| Compound | Space group | Theory | Remark | Alloy formation enthalpy from the P4/mmm parent compounds Pb$_4$STe$_3$ and Pb$_4$SSe$_3$ [meV atom⁻¹] |
|---|---|---|---|---|
| Pb4STe2Se | I4/mmm | DFT (PBEsol) | doubtful: the cell and its end members may not have kept one structure | 10.46 |